DFT results

Calculations on [RhCl(CO)2]2 + HCHO thermal ALD of Rh on an Rh(111) substrate (doses: 10 Pa for 2 s then 100 Pa for 10 s, with 5 s purges) with a mean-field microkinetic model on r²SCAN+rVV10//rev-vdW-DF2 (worse than guessing on published processes) (remark: this model missed its lab check; the model has no sink for the precursor's carbon, so any that stays limits growth; the slab's lower magnetic state isn't used; self-limited growth) yield a net Rh loading per cycle at T = 200 °C of 4.6 atoms/nm² and a net Rh loading per cycle at T = 300 °C of 6.0 atoms/nm².